{"compound": "FeV4W3", "space_group": "Im-3m, no. 229", "method": "RPA@PBEsol", "remark": "doubtful: it includes the strain energy of another functional's geometry", "energy of mixing from VW and VFe in the Pm-3m structure [meV/atom]": -13.74}